Computed values

We ran r²SCAN on a free-standing 0.92 nm diameter [001] nanowire of HfSi2 [Cmcm] (15 atoms per repeat, as Hf5Si10) (remark: this method missed its lab check on elements' work functions; partly reconstructed from the ideal cut; magnetic here, unlike the bulk, perhaps spuriously) and found that its work function is 4.37 eV. We ran G₀W₀@r2SCAN + r2SCAN relaxation energies on Si at the O position (SiO) in cubic Sc₂O₃ (remark: a charge may not be stable; the host's gap may be too narrow; not converged with the cell's size; not checked against measurements) and found that its transition level above valence band (0/-1) is 5.11 eV and its transition level above valence band (-1/-2) is 5.21 eV. We ran r²SCAN on an O atom (bonded to 2 In and 2 Zn; 3.31 Å from the defect) at an O vacancy (charge 0; the missing O was bonded to 1 In and 2 Zn; nearest metals Zn at 1.6 Å, Zn at 1.7 Å, In at 1.8 Å, Zn at 2.8 Å and In at 3.0 Å) in a-In–Ga–Zn–O with cation ratio In:Ga:Zn = 1:1:4 (remark: such values missed their lab check; a learned potential made the glass) and found that its quadrupole coupling C_Q of ¹⁷O is -1.83 MHz and its field-gradient asymmetry η is 0.49. We ran rev-vdW-DF2 on NHNH/Rh(100) and found that its zero-point energy change on adsorption is 0.09 eV, its net Bader charge on the adsorbate is -0.44 e, its work function change on adsorption (one adsorbate per 1.16 nm²) is -0.68 eV and its highest harmonic wavenumber of the adsorbate is 3339 cm-1. We ran HSE06+D3(BJ) on substitutional W on the Hf site near the interface of amorphous HfO₂ on monolayer WSe₂ (2.7 Å into the amorphous HfO2 from interface 1, at a site bonded to 7 O, Fermi level at the VBM of monolayer WSe2, against bcc W and hcp Hf) (remark: one site in one model; a hybrid's energy for a metal is a doubtful reference; not checked against measurements) and found that its formation energy (charge +2) is 4.81 eV, its formation energy (charge +1) is 5.38 eV and its formation energy (charge 0) is 6.77 eV. When an O atom (bonded to 2 In and 2 Zn; 3.64 Å from the defect) at interstitial H (charge +1; as a hydroxyl; nearest metals Zn at 2.5 Å, In at 2.6 Å, In at 2.6 Å, In at 3.0 Å and Zn at 3.2 Å) in amorphous In-Zn oxide (In:Zn = 5:1) is calculated with LAK on r2SCAN geometries (remark: such values missed their lab check; a learned potential made the glass; the sign means little, as η is near 1), the quadrupole coupling C_Q of ¹⁷O is 1.63 MHz. When the Li–Zn complex (LiZn–ZnGa) in InGaZnO₄ [No. 10] (Ga and Zn ordered in rows, charge +1, spin 3/2, about C1 symmetry, nucleus: Ga with 5 O at 1.87 to 2.14 Å, 1.91 Å from the atom with the most spin) is calculated with DD-PBE0 on HSE06 geometries (remark: the isotropic part lacks core polarization), the isotropic ⁶⁹Ga hyperfine coupling a is -27.2 MHz and the axial ⁶⁹Ga hyperfine coupling b (A∥ = a + 2b) is -0.37 MHz. When the Mg–Zr complex (MgAl–ZrAl) in alpha-Al₂O₃ (charge -1, spin 1/2, about C1 symmetry, nucleus: O with 3 Al at 1.82 to 1.94 Å and 1 Zr at 2.09 Å, 2.09 Å from the atom with the most spin) is calculated with r2SCAN on HSE06 geometries, the quadrupole coupling eQVzz/h of ¹⁷O is -2.67 MHz and the net spin on the atom (in its Voronoi cell) is 0.063 electrons. We ran RPBE//rev-vdW-DF2 on the reaction HCOOH* → CHOH* + O* on Mo(321) precovered with 9.0 CO per nm² (1.11 nm² cell) (remark: the layer rearranges into a higher form than its reference, and a lower one may exist; the layer has a lower arrangement that the search missed; the barrier may be too high, as the path starts above the reactants' lowest state; the search may have missed a lower arrangement of the layer) and found that its reverse activation barrier from the separately adsorbed products is 0.29 eV. We ran r2SCAN + defect scattering theory on the N–vacancy complex (Nᵢ–v_W) in W₅Si₃ [No. 140] (vacancy on the 16k W site, in a hole beside the vacant site) (remark: not checked against measurements; spin-orbit coupling would change it) and found that its residual resistivity in the dilute limit (averaged over directions) is 59.8 μΩ cm per at.%, its residual resistivity in the dilute limit (along a) is 59.1 μΩ cm per at.% and its residual resistivity in the dilute limit (along c) is 61.0 μΩ cm per at.%. We ran HSE on an O vacancy with added 2 H near the interface of SiO2 on the polar faces of GaN (1.4 Å into the amorphous SiO2 from interface 2, the N face, (000-1), of GaN against SiO2) (remark: one site in one model; the passivant doesn't stay bonded at the defect; the defect moves or rebonds away from this site; this method missed its lab check) and found that its isotropic Ga-69 hyperfine coupling of the atom with the most spin (charge state +3) is 5835.9 MHz. When the reaction Ru(EtCp)2* → Ru(cyclo[C(CH2CH3)CCHCHCH])(EtCp)* + H* on Ru(10-15) precovered with 5.9 O per nm² (1.69 nm² cell) is calculated with harmonic transition-state theory on optB88-vdW//rev-vdW-DF2 (remark: the same calculation in rev-vdW-DF2 missed its lab check on clean surfaces' barriers; the layer rearranges into a higher form than its reference, and a lower one may exist; an adsorbate's ring lies on the surface, and has nearly left its metal; an adsorbed state may be short-lived; the search may have missed a lower arrangement of the layer; may be too fast, as any rise to the separated fragments isn't counted), the log10 of the forward rate constant in s⁻¹ (200 °C) is 6.1, the log10 of the forward rate constant in s⁻¹ (300 °C) is 7.4 and the log10 of the forward rate constant in s⁻¹ (400 °C) is 8.4. We ran LAK on r2SCAN geometries on an O atom (bonded to 2 Ga and 1 Zn; 2.79 Å from the defect) at interstitial H (charge -1; as H on metal; nearest metals Ga at 1.6 Å, Zn at 2.1 Å, Zn at 2.8 Å, Ga at 2.9 Å and Zn at 3.5 Å) in a-GaZnO (Ga:Zn = 2:1) (remark: such values missed their lab check; a learned potential made the glass; usually not the lowest form at this charge; includes a lasting rearrangement of the glass) and found that its quadrupole coupling C_Q of ¹⁷O is 4.38 MHz. We ran r2SCAN with a full core hole on an O atom (neighbours Ga at 1.86 Å (which has 4 O), Ga at 1.88 Å (4 O), In at 2.08 Å (5 O); 1.87 Å from the defect) at an O vacancy (charge +2; the missing O was bonded to 3 In and 1 Ga; nearest metals Ga at 2.1 Å, In at 2.4 Å, In at 2.6 Å, Ga at 3.2 Å and In at 3.3 Å) in a-InGaO (In:Ga = 2:1) (broadened by 1 eV, energy scale aligned to the experimental peak of ZnO) (remark: not checked against measurements; a learned potential made the glass) and found that its peak cross-section of the O K-edge absorption (1st of 2 peaks) is 1.24 Mb and its peak cross-section of the O K-edge absorption (2nd of 2 peaks) is 0.51 Mb. When a single Cr adatom on Al(100) is calculated with r2SCAN+rVV10 (remark: this method missed its lab check on barriers), the hopping diffusion barrier in the easiest direction is 0.672 eV and the barrier for exchange with a surface atom is 0.435 eV. We ran rev-vdW-DF2 on the reaction AlH(CH3)2* → Al(CH3)2* + H* on Al-terminated θ-CuAl2(001) precovered with 2.2 hfac per nm² (1.83 nm² cell, hfac: hexafluoroacetylacetonate) (remark: this method missed its lab check on clean surfaces' barriers; the layer has a lower arrangement that the search missed; counts from the reactant's rearranged layer; the search may have missed a lower arrangement of the layer; the clean surface's cell may differ in width) and found that its energy of the transition state less that on the clean surface, both relative to the gas is 0.20 eV. When an O atom (bonded to 2 Ga and 1 Zn at 1.81 to 2.01 Å) in amorphous Ga-Zn oxide (Ga:Zn = 1:1) (defect-free, quenched sample 4) is calculated with r²SCAN (remark: such values missed their lab check; a learned potential made the glass; the sign means little, as η is near 1), the quadrupole coupling C_Q of ¹⁷O is 4.93 MHz and the field-gradient asymmetry η is 0.92. We ran r²SCAN on Ru segregated at the Σ5 (210)[001] symmetric tilt grain boundary in fcc Ir (Ir substitutional site, 1.2 Å off the boundary plane, 1 solute/0.83 nm²) (remark: this method missed its lab check) and found that its segregation energy from a substitutional site in bulk Ir (negative if bound) is 0.09 eV. When Ga-substituted polar orthorhombic ZrO₂ with Ga on 6.25% of cation sites and 1.56% of the O sites vacant to compensate it (ε = -1% (biaxial), (001) film, Zr₃₀Ga₂O₆₃ SQS supercell, uniform P reversal, spacer and polar layers trading places) is calculated with r2SCAN+rVV10 (remark: this method missed its lab check; real films switch at far lower fields), the intrinsic coercive field from the path's steepest slope (forward) is 6.8 MV/cm and the intrinsic coercive field from the path's steepest slope (backward) is 3.7 MV/cm. We ran PBE0-D3(BJ) on r2SCAN+rVV10 geometries on one CH4 molecule in GeS₂ (amorphous) (energetically preferred site in one glass model, centered 2.98 Å from the nearest atom of the unperturbed network, closest approach H–S at 2.77 Å) (remark: not checked against measurements; a learned potential made the glass) and found that its solution energy (from the free gas, negative if bound) is -0.21 eV. We ran r2SCAN+rVV10 on the reaction Si-O + HCl → Si-Cl + H-O of one molecule with one Si-O bond in amorphous HfSiO4 (at one 1.62 Å bond picked as typical, with the attacked Si bonded to 4 O, and the leaving O to 2 Si at an angle of 138° to the bond) (remark: a learned potential made the glass; other bonds change too; rough, as the saddle's unstable mode wasn't resolved; the attacked bond doesn't fully break) and found that its zero-point correction to the transition-state energy (relative to the free gas and the empty glass) is 0.11 eV. We ran r2SCAN on HSE06 geometries on Ni at the Al position (NiAl) in AlN (charge +1, spin 1, about C3v symmetry, nucleus: Ni with 4 N at 1.89 to 1.93 Å, part of the defect and with the most spin) (remark: may be spin-contaminated) and found that its net spin on the atom (in its Voronoi cell) is 1.395 electrons. When the reaction BH3(g) + Cl* → BH2* + HCl(g) (exchange with a surface group; the two bonds swap partners) at a surface Ge atom on Cl-terminated Ge(111) (1.25 nm² surface cell) is calculated with r2SCAN+rVV10, the B-Ge distance at the transition state (a bond that the reaction forms) is 2.26 Å, the H-Cl distance at the transition state (a bond that the reaction forms) is 1.86 Å, the B-H distance at the transition state (a bond that the reaction breaks) is 1.40 Å, the Ge-Cl distance at the transition state (a bond that the reaction breaks) is 2.89 Å and the lower bound on the transition state's imaginary frequency is 824 cm-1. We ran r²SCAN on VN [No. 225] (tensile loading in the [100] direction, uniaxial stress state) (remark: in r2SCAN the structure is unstable, or nearly so, even before it's strained; run without spin, though a magnetic state lies lower at the highest stress) and found that its transverse strain (perpendicular to the load and to [010], at 15% tensile strain) is -2.5 %, its transverse strain (perpendicular to the load and to [010], at 17.5% tensile strain) is -2.8 % and its transverse strain (perpendicular to the load and to [010], at 20% tensile strain) is -3.1 %.